First-principles data

A (112̄0) slab of AlBN₂ in #156 (8.6 Å film) was studied in r2SCAN meta-GGA, where its γ_surf equals 1.10 J/m^2.

Within r²SCAN+SOC, Ba₃P in #162 is found to have a near-Fermi-level density of states (DOS, window half-width ≈ 0.4 eV) of 1.091 states/eV per atom.

Neutral antisite Ca on the Zn sublattice (Ca_Zn) in CaHfIrZn in #216 (32-atom cell) was studied in DFT (PBEsol), where its average nearest-neighbor outward relaxation at the defect site equals 0.088 Å and its displacement d_max of the most displaced host atom equals 0.115 Å.

Within vdW-DF-C09, In substituting for Sn in ZrSnSe4 in P2/m (1 in 4) (remark: doubtful) is found to have a near-Fermi-level density of states (DOS, window half-width ≈ 0.4 eV) of 0.297 states/eV per atom.

Sn substituting for Ti in HfTiN2 in P-6m2 (1 in 9) was studied in DFT (PBE), where its near-Fermi-level density of states (DOS, window half-width ≈ 0.4 eV) equals 0.316 states/eV per atom.

A sheet of Sn3SiS4Se4 was studied in r2SCAN meta-GGA, where its hole effective mass mh* harmonically averaged over directions equals 0.543 m0 and its average in-plane Young's modulus Y2D equals 74.95 N/m.

Within rVV10, a neutral S vacancy in Mo2STe3 in P3m1 (24-atom cell) (remark: doubtful) is found to have a net spin magnetization integrated over the cell of 0.125 Bohr magnetons and a maximum local spin moment of 0.036 Bohr magnetons.

A (101̄0) slab of anti-CdI2-type OTi₂ (15.5 Å film) was studied in SevenNet-l3i5 (machine-learned potential), where its γ_surf equals 1.50 J/m^2.